Simulation summary

- the gas-phase reaction NbCl4(OtBu) → NbCl4 + OtBu: a collision-limit estimate on r2SCAN-D4//PBE0-D3(BJ) (remark: not checked against measurements) log10 of an upper bound on the high-pressure rate constant in s⁻¹ (200 °C) -17.3, log10 of an upper bound on the high-pressure rate constant in s⁻¹ (300 °C) -10.9, log10 of an upper bound on the high-pressure rate constant in s⁻¹ (400 °C) -6.4
- gas-phase reaction Mo(CO)5(py) → Mo(CO)4(py) + CO, py: pyridine: a collision-limit estimate on CCSD(T)//PBE0-D3(BJ) (remark: not checked against measurements) log10 of an upper bound on the high-pressure rate constant in s⁻¹ (200 °C) 2.9, log10 of an upper bound on the high-pressure rate constant in s⁻¹ (300 °C) 5.7, log10 of an upper bound on the high-pressure rate constant in s⁻¹ (400 °C) 7.6
- gas-phase reaction [Sc(vinyl)3]2 → 2 Sc(vinyl)3: a collision-limit estimate on ωB97M(2)//PBE0-D3(BJ) (remark: not checked against measurements) log10 of an upper bound on the high-pressure rate constant in s⁻¹ (200 °C) 0.8, log10 of an upper bound on the high-pressure rate constant in s⁻¹ (300 °C) 4.2, log10 of an upper bound on the high-pressure rate constant in s⁻¹ (400 °C) 6.5
- the gas-phase reaction SnMe3(OtBu) → SnMe2(OtBu) + Me: a collision-limit estimate on ωB97M(2)//PBE0-D3(BJ) (remark: not checked against measurements) log10 of an upper bound on the high-pressure rate constant in s⁻¹ (200 °C) -13.8, log10 of an upper bound on the high-pressure rate constant in s⁻¹ (300 °C) -8.2, log10 of an upper bound on the high-pressure rate constant in s⁻¹ (400 °C) -4.3
- gas-phase reaction GeH3Br → GeH3 + Br: a collision-limit estimate on PBE0-D3(BJ) (remark: not checked against measurements) log10 of an upper bound on the high-pressure rate constant in s⁻¹ (200 °C) -21.0, log10 of an upper bound on the high-pressure rate constant in s⁻¹ (300 °C) -14.5, log10 of an upper bound on the high-pressure rate constant in s⁻¹ (400 °C) -9.9
- gas-phase reaction SbCl2(OEt) → SbCl2 + OEt: a collision-limit estimate on CCSD(T)//PBE0-D3(BJ) (remark: not checked against measurements) log10 of an upper bound on the high-pressure rate constant in s⁻¹ (200 °C) -14.8, log10 of an upper bound on the high-pressure rate constant in s⁻¹ (300 °C) -8.7, log10 of an upper bound on the high-pressure rate constant in s⁻¹ (400 °C) -4.5
- gas-phase reaction Al(nacnac)3 → Al(nacnac)2 + nacnac, nacnac: N,N'-dimethyl-2,4-pentanediiminato: a collision-limit estimate on ωB97M-V//PBE0-D3(BJ) (remark: not checked against measurements; the program warned about an electronic state) log10 of an upper bound on the high-pressure rate constant in s⁻¹ (200 °C) -16.0, log10 of an upper bound on the high-pressure rate constant in s⁻¹ (300 °C) -9.2, log10 of an upper bound on the high-pressure rate constant in s⁻¹ (400 °C) -4.4
- gas-phase reaction LaCl3(NMe3) → LaCl3 + NMe3: a collision-limit estimate on PBE0-D3(BJ) (remark: not checked against measurements) log10 of an upper bound on the high-pressure rate constant in s⁻¹ (200 °C) 3.5, log10 of an upper bound on the high-pressure rate constant in s⁻¹ (300 °C) 6.2, log10 of an upper bound on the high-pressure rate constant in s⁻¹ (400 °C) 8.1